DFT results

Within DFT (LDA), chromium silver zinc selenide (Cr$_{4}$AgZnSe$_{8}$) [No. 216] is found to have an energy of formation of -0.37 eV per atom. palladium tantalum oxide (PdTa$_{2}$O$_{6}$) [No. 136] was studied in LAK (remark: doubtful: it includes the strain energy of another functional's geometry), where its energy of formation equals -2.53 eV per atom. Within PET-OMat-S (machine-learned potential), Y2Co5Sb2 [P4/mmm] is found to have an energy of formation of -0.07 eV per atom. Within DFT (PBEsol), cobalt gold copper antimonide (Co$_{2}$Au$_{2}$CuSb) [No. 187] is found to have an energy of formation of 0.23 eV per atom. Within DFT (PBEsol), iron gallium germanide (Fe$_{4}$GaGe$_{3}$) [No. 146] is found to have an energy of formation of -0.20 eV per atom. Within hybrid DFT (HSE06), Co$_{6}$AgAl$_{2}$ intermetallic [No. 69] (remark: doubtful: it relaxed to a cell whose proportions differ from the given one's by over 8%) is found to have an energy of formation of -0.19 eV per atom. zirconium tantalum carbide (Zr$_{4}$TaC$_{5}$) [No. 87] was studied in DFT (LDA) (remark: doubtful: it includes the strain energy of another functional's geometry), where its energy of formation equals -0.96 eV per atom. Zr$_{3}$Cr$_{2}$C$_{2}$N$_{3}$ [No. 107] was studied in revTPSS (remark: doubtful: it includes the strain energy of another functional's geometry), where its energy of formation equals -0.93 eV per atom.